Computed values

[PBEsol (partly with r2SCAN force constants) + T-matrix and Boltzmann transport] 3C-SiC, lithium atom occupying a carbon lattice site (Li_{C}), charge +3, Li relaxed off the site, like an interstitial beside a vacancy, no free-carrier scattering, 1e20 defects/cm³ (remark: the same calculation in r2SCAN missed its lab check on dopants that give free carriers; the defect's scattering is probably a little low; may not be converged in the phonon mesh; from a small supercell, whose images affect the defect strongly): LTC at 300 K with a 20 nm boundary MFP = 27.1 W m⁻¹ K⁻¹, LTC at 300 K with a 100 nm boundary MFP = 54.1 W m⁻¹ K⁻¹, LTC at 300 K with a 1000 nm boundary MFP = 87.8 W m⁻¹ K⁻¹
[harmonic transition-state theory on RPBE//rev-vdW-DF2] reaction ring-C6* → chain-C6* on Al/Ni-terminated NiAl(110), chain-C6: a chain of bare carbon atoms, ring-C6: a ring of bare carbon atoms: log10 of the forward rate constant in s⁻¹ at 200 °C = 8.3, log10 of the forward rate constant in s⁻¹ at 300 °C = 9.2, log10 of the forward rate constant in s⁻¹ at 400 °C = 9.9, base-10 logarithm of the reverse reaction rate constant in s⁻¹ at 300 °C = -8.0
[transition-state theory on r2SCAN+rVV10] bare TiN(100), reaction [C4H7O]* + Mo(cht)(CO)3 → [C4H7O]Mo(cht)(CO)2* + CO (Mo(cht)(CO)3 = tricarbonyl(cycloheptatriene)molybdenum) at a full inhibitor layer of butanal (bound by butanal → C4H7O* + ½ H2; 5.6 per nm²), 1.78 nm² cell, gas at 10 Pa (remark: not checked against measurements; a spectator ligand has slipped on or left its metal; its electronic state is in doubt; with estimated vibrations): log10 of net reaction events per site per second at 150 °C, disregarding competing reactions = -31.7, log10 of net reaction events per site per second at 250 °C, disregarding competing reactions = -26.2, log10 of net reaction events per site per second at 350 °C, disregarding competing reactions = -22.5
[r²SCAN] amorphous Ga-Zn mixed oxide with a molar Ga-to-Zn ratio of 1:2, O atom (bonded to 1 Ga and 2 Zn; 3.13 Å from the defect) at interstitial H (charge -1; as a hydroxyl; nearest metals Zn at 2.4 Å, Ga at 2.5 Å, Zn at 2.5 Å, Zn at 2.5 Å and Ga at 3.0 Å) (remark: not checked against measurements; a learned potential made the glass; metals trap two of the electrons, and in HSE06 such forms are almost never as stable as charge +1; without the cell's charged background, about 0.2 eV higher per unit of positive charge; with the core hole its sign may differ): initial-state O 1s core-level binding energy shift relative to the O average in the defect-free film = -0.43 eV, defect-induced initial-state shift in the O 1s binding energy of the same atom = -0.09 eV
[RPBE on r2SCAN geometries] W-site Zn in amorphous WN, mean over sites (remark: not checked against measurements; a learned potential made the glass): site-substitution energy against elemental bulk Zn and W = 0.96 eV
[r²SCAN] extra lithium atom in porous organosilicate glass (SiCOH) with a 2:3 methyl-to-Si ratio, charge +1, mean over cells (remark: not checked against measurements; the glass is a bond-switching model): E_m for migration 10 Å away from the lowest-energy site = 0.69 eV
[ωB97M-V//ωB97X-D3(BJ)] loss of OH from ZrF(OH) to give ZrF in the gas phase (remark: not checked against measurements; a ground state's spin is unsure): bond strength (BDE, 0 K) = 5.40 eV
[r2SCAN on HSE06 geometries] InGaZnO4 (space group #10), pair made of an oxygen interstitial and a magnesium atom occupying a zinc lattice site (O_{i}–Mg_{Zn}), Ga and Zn ordered in rows, charge +1, spin 1/2, about Cs symmetry, nucleus: In with 5 O at 2.07 to 2.20 Å, 2.59 Å from the atom with the most spin: quadrupolar coupling constant C_Q of ¹¹⁵In = 190 MHz, spin density integrated over the atom's Voronoi cell = -0.002 electrons
[HSE] low quartz (SiO2), pair made of a germanium atom occupying a silicon lattice site and a carbon atom occupying an oxygen lattice site (Ge_{Si}–C_{O}), charge -1, spin 1/2, about C1 symmetry, nucleus: O with 2 Si at 1.61 to 1.62 Å, 3.53 Å from the atom with the most spin: ¹⁷O isotropic hyperfine coupling constant = -3.18 MHz, anisotropic part b of the ¹⁷O hyperfine interaction (A∥ = a_iso + 2b) = -0.71 MHz, C_Q(¹⁷O) = -5.59 MHz, EFG asymmetry parameter η = 0.18, spin density integrated over the atom's Voronoi cell = 0.009 electrons, p-projected spin magnetization within the atom's PAW sphere = 0.002 electrons
[RPBE//rev-vdW-DF2] C2H4* → CH2CH* + H* on Co/Si-terminated CoSi(100): barrier height from the adsorbed reactant to the transition state = 1.17 eV, TS energy vs. gas-phase reactant = 0.48 eV
[optB88-vdW//r2SCAN+rVV10] non-crystalline Si3N4 with 4.3 surface NH2 and 4.3 surface NH per square nanometer, reaction [C2H3O2]* + Hf(MeCp)2Me(OMe) → Me* + [C2H3O2]Hf(MeCp)2(OMe) (Hf(MeCp)2Me(OMe) = methoxo(methyl)bis(methylcyclopentadienyl)hafnium) at a full inhibitor layer of acetic acid (bound by AcOH + NH2* → C2H3O2* + NH3; 4.3 per nm²), 1.16 nm² cell (remark: not checked against measurements; its edge-sharing tetrahedra may be unusually reactive; one patch of a glass that a learned potential made; the slab has a lower form): ΔE_rxn (separated reactants → adsorbed products) = -0.67 eV
[PBE0-D3(BJ)] gas-phase reaction Ti(NMe2)3(Me-amd) → Ti(NMe2)3 + Me-amd, Me-amd: N,N'-dimethylacetamidinato: shortest Ti-N separation between the reactant's central atom and its leaving ligand = 2.073 Å, longest Ti–N distance to the leaving group in the reactant = 2.217 Å, summed Wiberg-Mayer bond order to the departing ligand = 0.86, net charge on the dissociating ligand in the undissociated reactant from Bader analysis = -0.62 e, D_e to unrelaxed fragments = 454 kJ/mol
[rev-vdW-DF2] Si(CH3)(CHCH2) on Al-terminated θ-CuAl2(001) (remark: this method missed its lab check): formation energy relative to CH4(g), SiH4(g) and H2(g) = 1.45 eV
[PBEsol on rescaled r2SCAN geometries] OsAl (space group #221), neutral osmium vacancy defect (Vac_{Os}), removed Os referred to the pure element (remark: not checked against measurements): formation enthalpy = 1.43 eV
[r2SCAN on r2SCAN+rVV10 geometries] ZrO2 in the amorphous state, reaction Zr-O + H2 → Zr-H + H-O of one molecule with one Zr-O bond, at one 2.16 Å bond picked for a low product, with the attacked Zr bonded to 6 O, and the leaving O to 3 Zr at angles of 101° and 102° to the bond (remark: barely checked against measurements; a learned potential made the glass; other bonds change too; probably about 0.2 eV too low, to judge by coupled cluster on molecules; the search is unsure in glasses with a metal; the attacked bond doesn't fully break; includes a lasting rearrangement of the glass): energy of the activated complex relative to the free gas and the bare glass = 1.30 eV
[r2SCAN+rVV10] H-terminated Si(001)-(2×1) with one subsurface Ge atom directly below the reaction site, reaction PH3(g) + H* → PH2* + H2(g) (exchange with a surface group; the two bonds swap partners) at a surface Si atom, 2.36 nm² cell: bond distance of the new P-Si bond in the product state = 2.27 Å
[RPBE ΔSCF on r2SCAN+rVV10 geometries] adsorbate-free W (110) facet, surface W atom (bonded to 10 W, and to F of the adsorbate; 0.3 Å above the adsorbate-free surface's top heavy atom) beside reacted hexafluorobutadiene (split into 3 × F (on W) and C4F3 (on W)), coverage 0.88 per nm² (remark: its lab check passed, but had no case like this; other products may be lower): tungsten 4f7/2 electron binding energy below the Fermi level after calibration against a single experimental peak = 31.79 eV, W 4f7/2 binding energy shift relative to the substrate peak = 0.40 eV
[transition-state theory on ωB97M(2)//PBE0-D3(BJ)] gas-phase reaction TiCp2Me2 + HF → TiCpMe2F + CpH (remark: not checked against measurements; the barrier from the reactants' complex may be much higher): base-10 logarithm of the per-molecule reaction rate in s⁻¹ at 200 °C and p(co-reactant) = 100 Pa = -6.8, base-10 logarithm of the per-molecule reaction rate in s⁻¹ at 300 °C and p(co-reactant) = 100 Pa = -5.0, base-10 logarithm of the per-molecule reaction rate in s⁻¹ at 400 °C and p(co-reactant) = 100 Pa = -3.8
[CCSD(T)//PBE0-D3(BJ)] the gas-phase reaction TiCl(OMe)3 → TiCl(OMe)2 + OMe (remark: not checked against measurements): ΔH_diss(298 K) of the bond = 400.7 kJ/mol
[LDA on r2SCAN+rVV10 geometries] ferroelectric Pca2_1 Hf0.5Zr0.5O2(001) film sandwiched between Mo(110) electrodes under short-circuit conditions, 8 cation planes thick, ordered alloy, bcc Mo strained to fit the film, abrupt single-domain model, polarization counted from cubic fluorite, with 1/2 F added for each outermost cation at its top interface (remark: not checked against measurements; such voltages were far off in lab checks, mostly with the wrong sign): built-in potential difference at zero D field (electron SBH, top minus bottom) = -0.01 V
[r2SCAN-D4//ωB97X-D3(BJ)] gas-phase ion-pair formation e⁻ + ZrCl4(thf) → ZrCl4⁻ + THF⁺ + e⁻, thf: tetrahydrofuran (remark: not checked against measurements): thermodynamic threshold energy at 0 K = 8.30 eV
[RPBE ΔSCF on r2SCAN+rVV10 geometries] adsorbate-free Al (111) facet, surface Al atom (bonded to H and 6 Al; 0.4 Å above the adsorbate-free surface's top heavy atom) beside reacted HBr (split into Br (on Al) and H (on Al)), coverage 0.91 per nm² (remark: its lab check passed, but had no case like this; other products may be lower): aluminum 2p3/2 electron binding energy below the Fermi level after calibration against a single experimental peak = 72.46 eV, Al 2p3/2 binding energy shift relative to the substrate peak = -0.18 eV
[PBE0-D3(BJ)//ωB97X-D3(BJ)] bimolecular gas-phase exchange VOCl3 + Al(CH3)3 → VO(CH3)Cl2 + Al(CH3)2Cl (remark: not checked against measurements): 298 K reaction enthalpy = -50.6 kJ/mol
[optB88-vdW//r2SCAN+rVV10] bare Cu(111), MoO2Cl2 adsorbed on a full inhibitor layer of acetylacetone (enol) (bound by Hacac → C5H7O2* + ½ H2; 2.7 per nm²), 1.48 nm² cell (remark: not checked against measurements; the adsorbed precursor is ionized, so this holds only at about one per cell): molecular E_ads, negative for exothermic adsorption = -0.72 eV
[scalar-relativistic r2SCAN] isolated neutral Br–Pb atom pair, lowest electronic state found, the interaction energy over the bare nuclei's repulsion (remark: not checked against measurements; lacks spin-orbit coupling, which matters here): φ(r = 1.1 Å) = 0.00434, φ(r = 1.2 Å) = 0.00310, φ(r = 1.3 Å) = 0.00222, φ(r = 1.4 Å) = 0.00158, φ(r = 1.5 Å) = 0.00111, φ(r = 1.6 Å) = 0.000759
[r²SCAN] WC-type TaN, tin atom occupying a tantalum lattice site (Sn_{Ta}) (remark: not checked against measurements): P_min, lowest principal value of the elastic dipole tensor P_ij (P > 0 for expansion) = 7.0 eV, intermediate eigenvalue of the elastic dipole tensor (positive for lattice expansion) = 7.0 eV, largest principal value of the elastic dipole tensor (positive for lattice expansion) = 16.9 eV
[HISS] beta-Ga2O3 (space group C2/m), C on O's site, on the O site with 3 Ga neighbours at a mean 1.87 Å, net spin 1 μB at charge +1 and 0 μB at charge 0 (remark: one charge is never the lowest (negative U); this method missed its lab check): donor level (+1/0) above E_v = 2.56 eV, donor level (+1/0) below E_c = 2.83 eV
[PBE0-D3(BJ)//ωB97X-D3(BJ)] gas-phase negative ion formation via e⁻ + CH3CHF → CH3CF + H⁻, parent molecule: 1-fluoroethyl radical (remark: not checked against measurements): thermodynamic threshold energy at 0 K = 3.33 eV
[RPBE//rev-vdW-DF2] SiH2CH3(a) → SiHCH3(a) + H(a) on the Ru(0001) facet (remark: not checked against measurements; a bond is so stretched that an adsorbate may be little more than its pieces): Δ_rE for separately adsorbed species = -0.12 eV
[transition-state theory on r2SCAN-D4//PBE0-D3(BJ)] the gas-phase reaction SiMe2(NMe2)2 + H2O → SiMe(NMe2)2(OH) + CH4 (remark: not checked against measurements; the barrier from the reactants' complex may be much higher): base-10 logarithm of the per-molecule reaction rate in s⁻¹ at 200 °C and p(co-reactant) = 100 Pa = -17.7, base-10 logarithm of the per-molecule reaction rate in s⁻¹ at 300 °C and p(co-reactant) = 100 Pa = -14.3, base-10 logarithm of the per-molecule reaction rate in s⁻¹ at 400 °C and p(co-reactant) = 100 Pa = -11.9
[RPBE//rev-vdW-DF2] reaction cyclo[CH(SiH3)CHCHCHCH]* → (Cp)* + SiH3* on Si/Ti-terminated C54-TiSi2(131) (axes a < b < c): barrier height from the adsorbed reactant to the transition state = 0.58 eV, TS energy vs. gas-phase reactant = -0.08 eV
[binary-encounter-Bethe (BEB) theory on Hartree-Fock orbitals with an ωB97M-V threshold] gaseous ZnMe(NCO), name: (isocyanato)(methyl)zinc (remark: not checked against measurements): total ionisation cross section σ_ion for 100 eV electrons = 9.78 Å², total ionisation cross section σ_ion for 200 eV electrons = 8.36 Å², total ionisation cross section σ_ion for 500 eV electrons = 5.34 Å², total ionisation cross section σ_ion for 1000 eV electrons = 3.40 Å²